HfZrO in P-31m by r²SCAN → cell volume per atom 15.6 Å³ per atom
Y<sub>2</sub>AgZn<sub>16</sub> in R3m, (10-11) surface plane by r²SCAN → surface energy 1.26 J/m²
ZrTi<sub>5</sub>N<sub>4</sub> in C2/m by r²SCAN → formation energy per atom -1.59 eV per atom
Sc<sub>5</sub>Ge<sub>2</sub>Sb<sub>2</sub> in Cmce by r²SCAN (remark: the magnetic order is undecided) → net magnetization 0.08 μ_B/atom
Ti2NbZn in I4/mmm, (112) surface by r²SCAN → work function 4.36 eV
ZrV<sub>5</sub>C<sub>6</sub> in C2/m by r²SCAN → theoretical density 6.03 g cm⁻³, energy relative to competing phases 153 meV/atom, energy of cohesion 6.75 eV per atom, electronic density of states at the Fermi level N(E<sub>F</sub>) 0.54 per eV per atom
SnGeTe3 in P-31m by r²SCAN → formation energy per atom -0.16 eV per atom
FeCo<sub>2</sub> in P4/mmm, (103) surface plane by r²SCAN → surface energy 2.56 J/m²
Ca5Si2N6 in C2/c, (110) surface by r²SCAN+rVV10 → surface energy 1.34 J/m²
AgGeSiP<sub>3</sub> in Cc by r²SCAN → theoretical density 4.15 g cm⁻³, energy relative to competing phases 24 meV/atom, energy of cohesion 3.68 eV per atom
(NH<sub>4</sub>)<sub>2</sub>C<sub>4</sub>O<sub>6</sub>N<sub>8</sub>·2H<sub>2</sub>O in P-1 by r²SCAN+rVV10 → net magnetization 0.00 μ_B/atom
Fe<sub>2</sub>CoGe in Pmmn by r²SCAN → formation energy per atom -0.03 eV per atom